Q: What does r2SCAN+rVV10 give for the ligand transfer F* + PCl3 → Cl* + PFCl2, which hands Cl to a top Ga atom (originally bonded to 3 F and 2 O) on fluorinated beta-Ga2O3(010), 11.6 F/nm² (surface area of 1.37 nm² per cell) (remark: the surface is metastable, as it has a lower form)?
A: The Bader charge of the reacting Ga at the TS is 2.00 e, the Bader charge of the reacting F at the TS is -0.70 e, the Bader charge of the reacting P at the TS is 1.65 e and the Bader charge of the reacting Cl at the TS is -0.45 e.